DFT results

Q: What does r2SCAN+rVV10 give for Sr8Bi4H2O (I4/mmm)?
A: The electron density of states mass is 1.1 m_e, the effective density of conduction states at 300 K is 2.9e+19 per cm³, the distance to the next conduction band is 0.00 eV, the hole mass is 0.62 m_e, the hole density of states mass is 1.5 m_e and the effective density of valence states at 300 K is 4.7e+19 per cm³.

Task: estimate the r2SCAN+rVV10 result for Cs2SnOS2 (C2/m).
Answer: nearest neighbours (Sn–O) 2.04 Å, nearest neighbours (Sn–S) 2.33 Å, nearest neighbours (Cs–O) 3.29 Å and nearest neighbours (Cs–S) 3.36 Å